* Ca2Mg3Au2Ga in Cm, no. 8, neutral gold monovacancy (VAu) (next to 3 Ca, 1 Ga and 5 Mg), 48-atom simulation cell, with respect to the elemental phases: DFT-r2SCAN E_f 2.25 eV
* Pt5InBi in P4/mmm, neutral In vacancy, 28-atom cell, from the pure elements: WC (remark: doubtful: it includes the strain energy of another functional's geometry) E_f 2.69 eV
* ScSb3Se4Te2 in P1, no. 1, neutral antimony monovacancy (VSb) (site 2 of 3), 30-atom simulation cell, with respect to the elemental phases: HSE06+D3(BJ) (remark: doubtful: it includes the strain energy of another functional's geometry) E_f 3.04 eV
* Hg4SSe2Te in P1, neutral Hg vacancy (next to 1 S, 1 Se and 2 Te), 32-atom cell, from the pure elements: r2SCAN+D3(BJ)-ATM E_f 1.72 eV